{"formula": "non-crystalline In-Ga oxide of metal composition In:Ga = 1:1", "case": "O atom (bonded to 3 In and 1 Ga; 2.78 Å from the defect) at an O vacancy with one H 2.1 Å away (charge -1; as H on metal; the missing O was bonded to 2 In and 1 Ga; the metals nearest to the vacant site are Ga at 1.6 Å, In at 2.0 Å, In at 2.2 Å, In at 3.7 Å and Ga at 3.7 Å)", "xc": "HSE06 on r2SCAN geometries", "remark": "such values missed their lab check; a learned potential made the glass; it may ionize in a larger cell; metals trap two of the electrons, and in HSE06 such forms are almost never as stable as charge +1; the sign means little, as η is near 1", "¹⁷O quadrupolar coupling constant C_Q [MHz]": 2.73}
{"formula": "non-crystalline In-Zn oxide of metal composition In:Zn = 1:2", "case": "Zn atom (bonded to 4 O; 3.93 Å from the defect) at interstitial H (charge -1; as H on metal; nearest metals Zn at 1.7 Å, In at 2.0 Å, Zn at 2.7 Å, In at 2.8 Å and Zn at 2.9 Å)", "xc": "LAK on r2SCAN geometries", "remark": "such values missed their lab check; a learned potential made the glass; usually not the lowest form at this charge; includes a lasting rearrangement of the glass", "C_Q(⁶⁷Zn) [MHz]": 19.8}